Formula, Symmetry, System, Theory, Isotropic ¹⁴N hyperfine coupling a [MHz], Axial ¹⁴N hyperfine coupling b (A∥ = a + 2b) [MHz], Quadrupole coupling eQVzz/h of ¹⁴N [MHz], Net spin on the atom (in its Voronoi cell) [electrons]
wurtzite aluminum nitride, P6_3mc, "Sr_Al center, charge +1, spin 1, about Cs symmetry, nucleus: N with 3 Al at 1.90 to 1.94 Å and 1 Sr at 2.30 Å, with the most spin, mean of 2 alike", PBEsol on HSE06 geometries, 7.78, 13.0, 3.23, 0.563